Simulation summary

[LDA] BaFe2S4 [I4/m]: unit-cell edge length a = 7.264 Å, c lattice constant = 4.947 Å, calculated density = 4.800 g/cm^3, average nearest-neighbor distance = 2.242 Å, shortest nearest-neighbor distance = 2.085 Å
[r2SCAN] monoclinic Pb₃Cd₂Se₅ (lead cadmium selenide) [C2/m, No. 12], (010) slab, t_film = 12.0 Å: surface energy = 0.2 J/m^2
[LDA] monoclinic cobalt monogermanide (100), t_film = 11.6 Å: workfunction = 4.3 eV
[PBE] orthorhombic MoWGeSi₃ [Amm2, No. 38] (remark: doubtful): DOS near E_F (about ±0.2 eV) = 0.112 states/eV per atom
[PBE] tetragonal Mn-Co-Al compound MnCoAl₂ (110) [P4/mmm, No. 123], t_film = 7.9 Å: DOS near E_F (about ±0.2 eV) = 0.787 states/eV per atom, spin polarization near the Fermi level = -8.46 %, maximum site-projected spin moment = 3.118 μ_B
[PBE] Mg5S3Te2 [I-4m2], (100) surface, 8.6 Å film: average nearest-neighbor distance = 2.518 Å, distance between the top and bottom atomic planes of the slab = 7.460 Å, shortest nearest-neighbor distance = 2.411 Å
[PBEsol] rhombohedral Gd-Th-Fe compound GdTh₂Fe₉ [R3m, No. 160]: formation enthalpy = 0.0 eV per atom
[PBEsol] HfWO5 [Pmc21]: formation enthalpy = -2.7 eV per atom
[PBE] Fe2Co3 [I4/mmm], (001) surface, 14.2 Å film: average nearest-neighbor distance = 2.414 Å, distance between the top and bottom atomic planes of the slab = 12.57 Å, shortest nearest-neighbor distance = 2.370 Å
[PBEsol] triclinic Pd₄Se₄Te₃S [P1, No. 1]: calculated band-gap energy = 0.0 eV
[PBE+D3(BJ)] monoclinic tungsten sulfoselenide (WSeS) [C2/m, No. 12], P(S) (site 1 of 2), site fraction 1/8: ΔE_sub = 1.8 eV
[PBE] L12 Pt₃Pd (111), t_film = 9.1 Å: surface energy = 1.4 J/m^2